DFT results

Within r2SCAN+D3(BJ), aluminum on the zinc site (Al_Zn) (site 3 of 3) in zinc indium sulfide Zn3In2S6 (P3m1, No. 156) (1/9 substitution) is found to have an a-axis length of 3.851 Å, a cell length c of 18.38 Å, an average distance from the dopant site to its 4 nearest neighbors of 2.281 Å and a volume change per atom of 1.031 %.
The (001) surface of MgTa2O6 (P42/mnm) (13.8 Å film) was studied in PET-MAD-S 1.6 (machine-learned potential), where its surface formation energy equals 2.30 J m⁻².
Within LDA, a (0001) surface slab of La-Sc compound La3Sc (thickness t ≈ 8 Å) is found to have an a-axis length of 7.013 Å, a mean nearest-neighbour distance of 3.356 Å and a thickness t measured between outermost atomic centres of 5.567 Å.
Within PET-OMat-S (machine-learned potential), a (001) slab of V-Pt-Ni compound VPtNi (C2/c, No. 15) (thickness t = 8.5 Å) is found to have a surface formation energy of 2.04 J m⁻².
Experimentally, undoped SrHfO3 (cubic perovskite, Pm-3m) has a band gap of 6.1 eV. Titanium on the hafnium site (Ti_Hf) in cubic strontium hafnate (Pm-3m, No. 221) (1/8 substitution) was studied in PBEsol, where its calculated maximum gap around the Fermi energy equals 2.893 eV and its calculated ε(lowest unoccupied) − ε(highest occupied) equals 2.893 eV.
A neutral interstitial copper atom (Cu_i) in aluminum phosphate (AlPO4) (I-4, No. 82) (48-atom simulation cell, -1.5% equibiaxial strain parallel to (001)) was studied in PBEsol, where its total spin moment ms of the cell equals 1 μ_B and its maximum local spin moment equals 0.211 μ_B.
An ultrathin sheet of BiI3-type vanadium(III) bromide (2 layers thick) was studied in optB88-vdW, where its magnetization M equals 0.50 μB per atom.
As substituting for Se (next to 2 Nb and 1 W) in a sheet of NbWS2Se2 (under +1.6% of biaxial strain in its plane, 25% As) was studied in PBE+SOC, where its mean density of states in a window of roughly ±0.4 eV centred on EF equals 0.531 states/eV per atom.
A (0001) slab of Mo2P2O (R-3m, No. 166) (thickness t = 12.4 Å) was studied in LDA, where its calculated bandgap energy equals 0.00 eV.
Within r2SCAN, a (001) slab of Ru-Co compound RuCo4 (C2/m, No. 12) (thickness t = 10.5 Å) is found to have a mean density of states in a window of roughly ±0.2 eV centred on EF of 0.906 states/eV per atom, a spin polarisation in the vicinity of the Fermi level of -33.54 % and a maximum local spin moment of 2.014 μ_B.
Within PBE, Ta substituting for Ti in SrPbTi2O6 (P4mm) (12.5% Ta) is found to have an a-axis length of 5.602 Å, a cell length c of 4.076 Å, an average distance from the dopant site to its 5 nearest neighbors of 1.978 Å and a volume change per atom of -0.920 %.
Within r2SCAN, a neutral oxygen-site vacancy (V_O) (site 2 of 4) in YScSi2O7 (C2, No. 5) (33 atoms per supercell) is found to have a maximum host-atom displacement of 0.191 Å.